(100)-oriented HfTi2O surface (Cmmm), 4.6 Å film by r2SCAN+D3(BJ) → N(E) within ~0.2 eV of EF 0.939 states/eV per atom
(010)-oriented Cs2Cd2OSe2 surface (C2/m), 10.8 Å film by HISS+SOC → calculated E_gap 2.89 eV
(001)-oriented MoSi2 surface (Pnma), 4.2 Å film by TASK (remark: doubtful) → work function φ 3.36 eV [lab value: MoSi2 (I4/mmm): work function = 4.73 eV]
Ag6SnSb (P4/mmm), point defect v_Sn^{0}, 32-atom cell by HSE06 → N(E) within ~0.4 eV of EF 0.255 states/eV per atom